DFT results

We ran PBEsol on polar orthorhombic (Pca21) HfO2 with Al on 6.25% of the cation sites and Nb on 6.25% of the cation sites (clamped to the polar phase's (001) plane at +2% biaxial strain, in its own lowest orientation, one quasi-random Hf28Al2Nb2O64 cell) (remark: not checked against measurements) and found that its energy relative to the monoclinic film is 73.1 meV per formula unit.
When Mg-doped antipolar orthorhombic Pbca ZrO2 with 6.25% Mg on the cation sites and 3.12% charge-compensating O vacancies on the O sites (on a (111) polar-phase template at +2% epitaxial strain, in its own energetically favored orientation, one Zr30Mg2O62 quasirandom configuration) is calculated with r²SCAN+rVV10 (remark: not checked against measurements), the energy relative to the monoclinic film is 8.8 meV per formula unit.